DFT results

BN (boron nitride) (F-43m), vacant B site adjacent to S incorporated on the N sublattice, charge +1, spin 1/2, about Cs symmetry, nucleus: B with 4 N at 1.53 to 1.56 Å, 1.53 Å from the atom with the most spin, mean of 2 alike
functional: r²SCAN on HSE06 geometries
remark: may be spin-contaminated; in a test radical the isotropic part was over 25% off the all-electron value
isotropic ¹¹B hyperfine coupling a: -19.7 MHz
axial ¹¹B hyperfine coupling b (A∥ = a + 2b): 1.95 MHz